Simulation summary

Task: estimate the r2SCAN result for Al3As6Ga4InSb2 in Cm.
Answer: density 4.843 g/cm³, mean distance to the nearest neighbour 2.504 Å, lattice constant a 14.32 Å, lattice constant b 8.271 Å, lattice constant c 8.271 Å and β of the conventional cell 125.2 °

Q: What does HSE06 give for Li3Hg2In3SeS7 in P1?
A: The density is 4.627 g/cm³, the mean distance to the nearest neighbour is 2.471 Å, the lattice constant a is 5.795 Å, the lattice constant b is 5.816 Å, the lattice constant c is 11.39 Å and the mean distance from Se to its 4 nearest neighbours is 2.563 Å.

Q: What does r2SCAN give for intermetallic Zr3ScIr6In4 in Pm?
A: The density is 12.19 g/cm³, the mean distance to the nearest neighbour is 2.736 Å, the lattice constant a is 7.771 Å, the lattice constant b is 4.560 Å, the lattice constant c is 7.888 Å and the β of the conventional cell is 109.7 °.

Q: What does PBEsol give for manganese iron copper telluride (MnFeCu2Te4) in P-42m (remark: not the ground state)?
A: The density is 6.851 g/cm³, the mean distance to the nearest neighbour is 2.510 Å, the lattice constant a is 5.748 Å, the lattice constant c is 5.490 Å, the mean distance from Cu to its 4 nearest neighbours is 2.544 Å and the mean distance from Fe to its 4 nearest neighbours is 2.471 Å.